Computed values

Cs2AgCl (space group R3m) / MACE-MPA-0 (machine-learned potential) / volume: 50.0 Å³/atom
ordered BaSe0.25Te0.75 (space group Cmmm) / N12 / mean electronic relative permittivity: 5.767 / long-wavelength refractive index (mean over directions): 2.401
Pt9Cd2In (space group P-3m1) / HSE / volume: 16.0 Å³/atom
MgCd2Zn4O7 (space group Cm), (001) biaxial strain, ε = -1% / HSE / lowest optical phonon at the zone centre (negative if imaginary): 32.83 cm⁻¹